Calculated properties

* rubidium nickel tribromide(10-10) surface (space group No. 194), d$_{slab}$ = 6.3 Å: HISS (remark: not the ground state) electron affinity 2.5 eV
* Sr$_{2}$BeP$_{2}$(100) surface (space group No. 36), d$_{slab}$ = 7.9 Å: hybrid DFT (HSE06) electron affinity 2.7 eV
* YZnSbO(100) surface (space group No. 129), d$_{slab}$ = 8.1 Å: DFT (r2SCAN) electron affinity 2.5 eV
* Mg$_{2}$Ta$_{2}$O$_{7}$(010) surface (space group No. 2), d$_{slab}$ = 10.3 Å: hybrid DFT (HSE06) electron affinity 2.0 eV
* KAlS2 (space group C2/c), (001) surface, 10.1 Å film: MS-PBEl electron affinity 1.9 eV
* SnSi$_{2}$Ge$_{3}$(110) surface (space group No. 12), hydrogen-terminated film, 7.9 Å thick: SCAN+rVV10 electron affinity 3.5 eV
* SrO$_{3}$(100) surface (space group No. 41), d$_{slab}$ = 17.6 Å: DFT (LDA) electron affinity 2.1 eV
* CdHgZn3Te5 (space group R3m), (11-20) surface, 4.4 Å film: DFT (r2SCAN) electron affinity 3.3 eV
* TaMoSe$_{3}$Te, 2D form: HISS electron affinity 5.1 eV
* Ba2Se3 (space group P-1), (001) surface, 19.5 Å film: hybrid DFT (HSE06) electron affinity 2.2 eV
* ZrTi2Sn2S10 (space group C2/m), sheet, 1 layer: DFT (LDA) electron affinity 6.1 eV
* orthorhombic barium germanate(100) surface, d$_{slab}$ = 4.6 Å: HSE12 electron affinity 1.2 eV
* Ga$_{3}$Al$_{2}$N$_{2}$As$_{3}$(11-20) surface (space group No. 160), d$_{slab}$ = 5.5 Å: HSE03 electron affinity 4.4 eV
* TaAsO5 (space group P4/n), (100) surface, 13.3 Å film: DFT-PBEsol electron affinity 5.2 eV
* thallium oxychloride (space group No. 59), 2D form, 3 layers thick: r2SCAN+D3(BJ) electron affinity 6.6 eV
* MoSeTe (space group P63mc), sheet, 2 layers: vdW-DF3-opt1 (remark: doubtful) electron affinity 5.0 eV
* α-lithium magnesium nitride(110) surface (space group No. 216), d$_{slab}$ = 5.3 Å: hybrid DFT (HSE06) electron affinity 2.8 eV
* Rb$_{2}$KRhF$_{6}$(110) surface (space group No. 225), d$_{slab}$ = 12.6 Å: r2SCAN+D3(BJ) electron affinity 2.4 eV
* Li2Nb2Se3S (space group P3m1), (11-20) surface, 5.2 Å film: HISS electron affinity 4.2 eV
* Rb2SiH5F (space group I4mm), (100) surface, 11.4 Å film: HSEsol electron affinity 1.4 eV
* cadmium iodide, Br-for-I substitution in a sheet, site fraction 1/24: HISS electron affinity 3.6 eV
* MgCd$_{2}$ZnS$_{4}$(11-20) surface (space group No. 160), d$_{slab}$ = 10.0 Å: HISS electron affinity 3.5 eV
* Cd$_{3}$HgS$_{2}$Se$_{2}$(11-20) surface (space group No. 160), d$_{slab}$ = 4.2 Å: DFT-PBEsol electron affinity 4.0 eV
* (0 1 0) orthorhombic BaCaO2 surface (space group No. 62), 9.2 Å film: r2SCAN+rVV10 electron affinity 1.2 eV